half-Heusler TiPtSn [F-43m, no. 216], La substituting for Ti, 1 in 8 | r²SCAN+rVV10 (remark: doubtful: the moment doesn't fit the electron count, so bands are partly filled on this k-mesh) | total magnetization of the cell: 0.789 μB | maximum atom-resolved spin moment: 0.099 μB
MgTlH3 [Pm-3m, no. 221], Cd substituting for Tl, 1 in 8 | DFT (LDA) (remark: doubtful) | total magnetization of the cell: 0.406 μB | maximum atom-resolved spin moment: 0.109 μB
Y2CN3Br [Cmmm, no. 65], O substituting for N (next to 4 Y), 1 in 12 | DFT-PBEsol (remark: doubtful) | total magnetization of the cell: 0.184 μB | maximum atom-resolved spin moment: 0.021 μB
MnSbS3 [R-3, no. 148], neutral S-site vacancy, 30-atom cell | rVV10 | total magnetization of the cell: 0.000 μB | maximum atom-resolved spin moment: 3.088 μB
indium monoselenide (InSe), Zn substituting for In in a sheet, 1 in 24 | DFT (LDA) | total magnetization of the cell: 1 μB | maximum atom-resolved spin moment: 0.080 μB
CaMg3O8 [R-3], neutral Mg vacancy, 24-atom cell | DFT-PBE | total magnetization of the cell: 2 μB | maximum atom-resolved spin moment: 0.317 μB
NaNCO [R3m, no. 160], neutral N-site vacancy, 52-atom cell | DFT-PBE | total magnetization of the cell: 1 μB | maximum atom-resolved spin moment: 0.160 μB
WMo3S4Se4 [P3m1], neutral Mo vacancy (next to 6 Se), 36-atom cell | PBE+D3(BJ) (remark: doubtful) | total magnetization of the cell: 0.140 μB | maximum atom-resolved spin moment: 0.016 μB
Sr2MnO4 [I4/mmm, no. 139], neutral interstitial O, 28-atom cell | DFT-PBE | total magnetization of the cell: 0.000 μB | maximum atom-resolved spin moment: 2.515 μB
Na3GdBr6 [R3, no. 146], neutral Na-site vacancy (site 2 of 3), 30-atom cell | DFT-PBE (remark: doubtful) | total magnetization of the cell: 21 μB | maximum atom-resolved spin moment: 6.764 μB
KLaTi2O6 [Amm2, no. 38], P substituting for O (site 1 of 3), 8.33% P | DFT-r2SCAN | total magnetization of the cell: 1 μB | maximum atom-resolved spin moment: 0.428 μB
ordered Mg0.75Zn0.25O [Pm-3m, no. 221], N substituting for O (next to 4 Mg and 2 Zn), 12.5% N | LAK (remark: doubtful: the moment doesn't fit the electron count, so bands are partly filled on this k-mesh) | total magnetization of the cell: 0.824 μB | maximum atom-resolved spin moment: 0.347 μB
Al2Ga2AsPSb2 [Pm], neutral Sb vacancy (site 2 of 2), 32-atom cell | DFT-PBEsol (remark: doubtful) | total magnetization of the cell: 0.121 μB | maximum atom-resolved spin moment: 0.022 μB
Ga4Al3As7 [Cm], neutral Al vacancy (site 1 of 3), 42-atom cell | HSE03 (remark: doubtful) | total magnetization of the cell: 2.998 μB
cadmium sulfide (CdS) [R3m, no. 160], N substituting for S (site 3 of 7), 4.76% N | DFT (LDA) (remark: doubtful) | total magnetization of the cell: 0.287 μB | maximum atom-resolved spin moment: 0.100 μB
boron subphosphide (B6P) [R-3m, no. 166], neutral P-site vacancy, 28-atom cell | PW91 | total magnetization of the cell: 0.992 μB | maximum atom-resolved spin moment: 0.244 μB